Simulation summary

3C-SiC (F-43m), B on C's site next to a vacancy of C, 3C polytype, charge 0, spin 1/2, about Cs symmetry, nucleus: Si with 2 C at 1.86 to 1.87 Å and 1 B at 1.92 Å, 3.0 Å from the atom with the most spin | DD-PBE0 on HSE06 geometries (remark: the isotropic part lacks core polarization) | Si-29 contact hyperfine constant -97.9 MHz | ²⁹Si anisotropic hyperfine parameter b (with A∥ = a + 2b) -12.6 MHz